Computed values

Within r2SCAN+rVV10, a single adatom of Co on Al(111) with one quarter of its top-layer sites taken by Ir (remark: this method missed its lab check on metal adatoms; a lower site may have been missed; probably depends on the cell's size; the added element's arrangement is assumed; one such structure, met by chance) is found to have a ΔE_ads relative to the free atom, after incorporation into or rearrangement of the surface of -6.544 eV.